DFT results

Compound, Space group, Case, Functional, Remark, Isotropic hyperfine coupling constant of ¹⁷⁷Hf [MHz], b(¹⁷⁷Hf) in A∥ = a + 2b [MHz]
monoclinic HfO2, P21/c, "F on O's site, charge 0, spin 1/2, on the O site with 3 Hf at a mean 2.08 Å, about C1 symmetry, nucleus: Hf with 6 O at 2.07 to 2.27 Å and 1 F at 2.21 Å, with the most spin", DD-PBE0 on HSE06 geometries, "hardly checked against measurements for such a metal; the orbital term is left out, and may be large; the isotropic part lacks core polarization", -9.84, 7.38